First-principles data

compound, case, theory, remark, initial-state O 1s binding-energy shift (relative to its element's mean in the defect-free film) [eV], initial-state O 1s binding-energy shift (relative to the same atom without the defect) [eV]
amorphous InGaZnO4 of low density (4.75 g/cm³), "O atom (bonded to 2 In and 2 Zn; 3.68 Å from the defect) at an O vacancy holding one H (charge +1; as H on metal; the missing O was bonded to 2 In, 1 Ga and 1 Zn; nearest metals Zn at 2.1 Å, Ga at 2.2 Å, In at 2.6 Å, In at 2.7 Å and Ga at 3.3 Å)", r2SCAN, "not checked against measurements; a learned potential made the glass; without the cell's charged background, about 0.2 eV higher per unit of positive charge; with the core hole its sign may differ", -0.07, 0.12